Computed values

Calculations on the clean (110) surface of rutile-phase TiO₂ following HF adsorption to a coverage of 7.8 molecules/nm² (1.15 nm^2 surface supercell) with RPBE//r2SCAN+rVV10 (remark: a rebuilt layer, which a real surface needn't reach; sensitive to the slab's thickness) yield a surface-modification-induced change in vacuum level relative to the electrostatic potential at the slab center of -0.01 eV.

Calculations on a rearranged form of amorphous Al2O3 with OH, after replacing 0.9 OH per nm² by Cl (1.11 nm² cell) with r2SCAN+rVV10 (remark: one patch of a glass that a learned potential made) yield a surface-modification-induced change in vacuum level relative to the electrostatic potential at the slab center of 0.31 eV.

Calculations on initially bare MgO(100), after adsorbing 11.4 HCl per nm² (1.41 nm² cell) with r2SCAN+rVV10 (remark: a rebuilt layer, which a real surface needn't reach) yield a surface-modification-induced change in vacuum level relative to the electrostatic potential at the slab center of 2.97 eV.

With RPBE//r2SCAN+rVV10, we obtain for a rearranged form of amorphous Ta2O5 with OH, after adsorbing 6.3 HF per nm² (1.27 nm² cell) (remark: a rebuilt layer, which a real surface needn't reach; one patch of a glass that a learned potential made) a surface-modification-induced change in vacuum level relative to the electrostatic potential at the slab center of 1.05 eV.

With r2SCAN+rVV10, we obtain for initially bare Si0.5Ge0.5(100), with buckled dimers (p(2×2)), after adsorbing 4.9 Br per nm² (1.23 nm^2 surface supercell) (remark: one random arrangement of the alloy; this method missed its lab check on level shifts) a surface-modification-induced change in vacuum level relative to the electrostatic potential at the slab center of 0.67 eV.

Calculations on reconstructed bare β-Si₃N₄(0001) after substitution of Cl for N (4.0 N sites per nm², 3 Cl per site) (1.50 nm^2 surface supercell) with RPBE//r2SCAN+rVV10 (remark: a rebuilt layer, which a real surface needn't reach) yield a surface-modification-induced change in vacuum level relative to the electrostatic potential at the slab center of 0.80 eV.

Calculations on a hydroxylated β-Ga₂O₃(010) slab with initial terminal and bridging OH densities of 5.8 and 5.8 nm⁻², respectively, and Br in place of 2.9 OH per nm² (1.37 nm^2 surface supercell) with r2SCAN+rVV10 yield a surface-modification-induced change in vacuum level relative to the electrostatic potential at the slab center of 0.91 eV.

With rev-vdW-DF2//r2SCAN+rVV10, we obtain for H-terminated Si(111) (one H per top Si atom) with 6.9 H per nm² additionally adsorbed (1.15 nm^2 surface supercell) (remark: a rebuilt layer, which a real surface needn't reach; r2SCAN+rVV10 missed its lab check on level shifts) a surface-modification-induced change in vacuum level relative to the electrostatic potential at the slab center of 0.09 eV.

Calculations on hydroxylated monoclinic HfO₂(001), with 7.6 bridging OH per nm², after replacing 7.6 OH per nm² by Br (1.05 nm^2 surface supercell) with HSE06//r2SCAN+rVV10 yield a surface-modification-induced change in vacuum level relative to the electrostatic potential at the slab center of 1.24 eV.

Calculations on initially bare a-InGaZnO₄ with 6.0 HF adsorbed per nm² (1.16 nm^2 surface supercell) with HSE06//r2SCAN+rVV10 (remark: a rebuilt layer, which a real surface needn't reach; one patch of a glass that a learned potential made) yield a surface-modification-induced change in vacuum level relative to the electrostatic potential at the slab center of -0.83 eV.

With rev-vdW-DF2//r2SCAN+rVV10, we obtain for hydroxylated bixbyite In₂O₃(111) (3.4 bridging OH/nm²) after adsorption of 1.1 HF/nm² (1.78 nm^2 surface supercell) (remark: a rebuilt layer, which a real surface needn't reach) a surface-modification-induced change in vacuum level relative to the electrostatic potential at the slab center of 0.60 eV.

With r2SCAN+rVV10, we obtain for AlN(101̄0), starting from the clean surface, with 4.3 N per nm² each exchanged for 3 Br (0.93 nm^2 surface supercell) (remark: a rebuilt layer, which a real surface needn't reach) a surface-modification-induced change in vacuum level relative to the electrostatic potential at the slab center of 2.57 eV.